Simulation summary

* GaSc$_5$N$_6$ [C2/m]: r²SCAN mean atomic volume 11.2 Å3/atom
* Ti5WRu6 [Immm]: r2SCAN+rVV10+SOC mean density of states in a window of roughly ±0.4 eV centred on E$_F$ 0.657 states/eV per atom
* MgSrGe$_3$ [Cmcm]: optB88-vdW (remark: doubtful: it includes the strain energy of another functional's geometry) E$_{form}$ -0.40 eV/atom
* VMg$_2$Br$_6$ [C2/m]: r²SCAN max. atomic spin moment m$_s$ 2.663 Bohr magnetons